Computed values

Calculations on SmMo2Si2C (P4/mmm) with PBEsol, quasi-harmonic to first order yield a mean linear thermal expansivity at 300 K calculated with the PBEsol functional of 7.5 ×10⁻⁶ K⁻¹, an average linear thermal expansion coefficient from 300 to 1000 K calculated with PBEsol of 8.4 ×10⁻⁶ K⁻¹ and an average Grüneisen parameter at 300 K (PBEsol) of 1.78.
Experiment gives AuZn (Pm-3m) a linear thermal expansion coefficient of 16.4 10⁻⁶/K (293 K). Calculations on β′-AuZn with PBEsol, quasi-harmonic to first order yield a mean linear thermal expansivity at 300 K calculated with the PBEsol functional of 23.4 ×10⁻⁶ K⁻¹, an average Grüneisen parameter at 300 K (PBEsol) of 3.70 and an αV BT (300 K, PBEsol) of 9.81 MPa/K.
With PBEsol, quasi-harmonic to first order, we obtain for Heusler Ni2ZrIn (Fm-3m) a mean linear thermal expansivity at 300 K calculated with the PBEsol functional of 12.2 ×10⁻⁶ K⁻¹, an average linear thermal expansion coefficient from 300 to 1000 K calculated with PBEsol of 12.7 ×10⁻⁶ K⁻¹, an average Grüneisen parameter at 300 K (PBEsol) of 2.12 and an αV BT (300 K, PBEsol) of 5.66 MPa/K.
With PBEsol, quasi-harmonic to first order, we obtain for V2MoP (P42/mmc) a mean linear thermal expansivity at 300 K calculated with the PBEsol functional of 7.3 ×10⁻⁶ K⁻¹, an average linear thermal expansion coefficient from 300 to 1000 K calculated with PBEsol of 8.0 ×10⁻⁶ K⁻¹, an average Grüneisen parameter at 300 K (PBEsol) of 1.81 and an αV BT (300 K, PBEsol) of 5.28 MPa/K.